First-principles data

compound; symmetry; case; theory; remark; result
Hf3NbCN3; Pm-3m; -; SOGGA; without LO-TO splitting; highest phonon wavenumber at q = 0 (without LO–TO splitting) 611 cm^-1
BaRhCoAs2; I-4m2; -; r2SCAN+rVV10; -; mean density of states in a window of roughly ±0.2 eV centred on EF 0.769 states/eV per atom
GePtO4; Cmmm; lattice fixed to that of SnPtO4; DFT-r2SCAN; -; mean density of states in a window of roughly ±0.2 eV centred on EF 0.114 states/eV per atom
ScAlGa; Cmcm; on the lattice of ScAlSi; rSCAN; -; computed bandgap 0.00 eV
MgPd2Al; P4/mmm; -; DFT-HSE06; -; average volume per atom 15.1 Å^3/atom
ScCo2ZnGe2; P-3m1; -; DFT-r2SCAN; -; average volume per atom 14.3 Å^3/atom
Y2MgAl; P4/mmm; on the lattice of Y2ZnAl; optB88-vdW; -; "mean density of states in a window of roughly ±0.2 eV centred on EF 0.689 states/eV per atom; average vF 2.828 10⁵ m/s"
AgAuCdSiS4; I-4; -; DFT-r2SCAN; -; effective mass of electrons 0.18 m0
InAl5N6; P31m; -; DFT-r2SCAN; -; "mean clamped-ion dielectric constant 4.617; isotropically averaged refractive index n(λ → ∞) 2.149; birefringence (ne − no) 0.046"
ordered ZrNbAl0.75Ga0.25; Amm2; -; HSE12+SOC; -; average volume per atom 19.1 Å^3/atom
dolomite-type BaB2SnO6; -; -1.5% (0001) biaxial strain; DFT-PBEsol; -; computed Eg^dir 4.295 eV
PbGe6Si; P3m1; -; DFT-r2SCAN; -; mean density of states in a window of roughly ±0.2 eV centred on EF 0.113 states/eV per atom
CoNiCu2; I-4m2; -; LAK; -; magnetization M 0.61 μB per atom
NbPt2Al; P4/mmm; -; SevenNet-0 (machine-learned potential); without LO-TO splitting; highest phonon wavenumber at q = 0 (without LO–TO splitting) 211 cm^-1
Sn3Ge3SeS3Te2; Cm; -; DFT-PBEsol; -; average volume per atom 24.5 Å^3/atom
ordered KLiSe0.5Te0.5; P4mm; ε_[110] = +2.4%, uniaxial; HISS; -; "computed Eg^dir 3.586 eV; E_strained − E_unstrained 1.900 meV atom⁻¹; applied uniaxial stress (σ > 0 for tension) 0.918 GPa"
YPb2; Cmcm; -1.5% (100) biaxial strain; HSEsol+SOC; -; computed bandgap 0.00 eV
Mg2Cd3Se3Te2; R3m; -2.4% uniaxial strain along [0001]; SevenNet-0 (machine-learned potential); -; "E_strained − E_unstrained 2.660 meV atom⁻¹; applied uniaxial stress (σ > 0 for tension) -1.121 GPa"
Mg2Ru2P; P4/mbm; -; DFT (LDA); -; mean density of states in a window of roughly ±0.2 eV centred on EF 0.323 states/eV per atom
Sc2H2ClBr3; P3m1; -; HISS; -; computed Eg^dir 4.306 eV
ScNaTe2; P-3m1; -; PET-OMat-S (machine-learned potential); -; heat of formation -1.19 eV/atom
NbNi2; Cmcm; -; MN12-SX; -; mean density of states in a window of roughly ±0.2 eV centred on EF 0.347 states/eV per atom
Ti3Pb; P6_3/mmc; -; r2SCAN+rVV10; -; average volume per atom 18.2 Å^3/atom
CaCuO2; P4/mmm; -; DFT-HSE06; -; lowest zone-centre optic mode frequency (negative when imaginary) 161.9 cm^-1